Calculated properties

Within LAK on r²SCAN geometries, a Zn atom (bonded to 4 O; 3.67 Å from the defect) at interstitial H (charge +1; as a hydroxyl; nearest metals Zn at 2.1 Å, Zn at 2.4 Å, In at 2.6 Å, In at 2.7 Å and Zn at 2.7 Å) in amorphous In-Zn oxide (In:Zn = 1:3) (remark: such values missed their lab check; a learned potential made the glass; includes a lasting rearrangement of the glass) is found to have an electric quadrupole interaction constant C_Q(⁶⁷Zn) of 8.1 MHz.
Within one-shot HSE06 on r²SCAN+rVV10 orbitals and geometries, a free-standing rutile (P42/mnm) TiO₂(100) slab with 6 cation layers (2×2 supercell, 3 HCl adsorbed on each surface per 54 Å² cell) (remark: not checked against measurements; these methods wrongly put other TiO2 phases below rutile) is found to have a total energy referenced to the bulk P42/mnm rutile phase and isolated HCl molecules (T = 0 K) of 63.5 meV per cation.